Computed values

Al3Cu2 [#164], N interstitial, having pushed one Cu off its site by RPBE + defect scattering theory (remark: not checked against measurements; less reliable, as a host atom has left its site) -> residual resistivity in the dilute limit (averaged over directions) 26.3 μΩ cm per at.%
Cu3Al [Pmmn], interstitial C next to a vacancy of Al, with the a axis shorter than b by r2SCAN + defect scattering theory (remark: not checked against measurements; only metastable, as the same atoms are lower as a pair; another form has nearly the same energy) -> residual resistivity in the dilute limit (averaged over directions) 12.2 μΩ cm per at.%, residual resistivity in the dilute limit (along a) 9.40 μΩ cm per at.%, residual resistivity in the dilute limit (along b) 14.2 μΩ cm per at.%, residual resistivity in the dilute limit (along c) 12.9 μΩ cm per at.%
AlCu [#12], N interstitial next to a vacancy on the Cu sublattice, vacancy on the 4i Cu site whose nearest neighbor is Al at 2.49 Å, cell with β = 125° by RPBE + defect scattering theory (remark: not checked against measurements) -> residual resistivity in the dilute limit (averaged over directions) 21.4 μΩ cm per at.%
Al3Ni2 [#164], W interstitial next to a vacancy on the Ni sublattice, in a hole beside the vacant site by PBEsol + defect scattering theory (remark: not checked against measurements) -> residual resistivity in the dilute limit (averaged over directions) 49.9 μΩ cm per at.%
ScAl3 [#221], added Sc atom, having taken the site of one Al, which it pushed off by RPBE + defect scattering theory (remark: not checked against measurements; less reliable, as a host atom has left its site) -> residual resistivity in the dilute limit 26.3 μΩ cm per at.%
AuAl2 [Fm-3m], O at a vacancy of Au near Au on Al's site by PBEsol + defect scattering theory (remark: not checked against measurements; spin-orbit coupling would change it) -> residual resistivity in the dilute limit 18.5 μΩ cm per at.%
ScAl2 [#227], C interstitial next to a vacancy on the Sc sublattice by PBEsol + defect scattering theory (remark: not checked against measurements; a host atom left its site as it relaxed; only metastable, as the same atoms are lower as a pair) -> residual resistivity in the dilute limit 58.5 μΩ cm per at.%
AlLi [#227], N interstitial next to a vacancy on the Li sublattice by PBEsol + defect scattering theory (remark: not checked against measurements; only metastable, as the same atoms are lower as a pair) -> residual resistivity in the dilute limit 125 μΩ cm per at.%
CoSi2 [Fm-3m], interstitial W next to a vacancy of Co, in a hole beside the vacant site by r2SCAN + defect scattering theory (remark: not checked against measurements) -> residual resistivity in the dilute limit 23.7 μΩ cm per at.%
TiSi [#62], C interstitial next to a vacancy on the Ti sublattice by RPBE + defect scattering theory (remark: not checked against measurements; only the initial slope, as a whole at.% may add far less; only metastable, as the same atoms are lower as a pair) -> residual resistivity in the dilute limit (averaged over directions) 86.1 μΩ cm per at.%
TiAl3 [#139], O interstitial next to a vacancy on the Al sublattice, vacancy on the 2b Al site, in a hole beside the vacant site, D022 structure by RPBE + defect scattering theory (remark: not checked against measurements) -> residual resistivity in the dilute limit (averaged over directions) 19.8 μΩ cm per at.%
TiSi2 [#63], N interstitial next to a vacancy on the Si sublattice, vacancy on the 4c Si site whose nearest neighbor is Si at 2.38 Å by RPBE + defect scattering theory (remark: not checked against measurements) -> residual resistivity in the dilute limit (averaged over directions) 44.0 μΩ cm per at.%